First-principles data

bulk diffusion of N in Cu; PBEsol (remark: the same calculation in r2SCAN missed its lab check); substitutional nitrogen energy relative to the most stable nitrogen state there: 0.87 eV; E(N_i) − E(most stable N state there): 0.00 eV
N diffusion along the coincidence interface of Ru(0001) with N-terminated wurtzite AlN(000-1), matched at 4:3 surface cells, rotated by 30°, AlN strained by 0.5% and 0.5%; RPBE (remark: the same calculation in r2SCAN missed its lab check; an idealized interface); substitutional nitrogen energy relative to the most stable nitrogen state there: 0.00 eV; E(N_i) − E(most stable N state there): 0.07 eV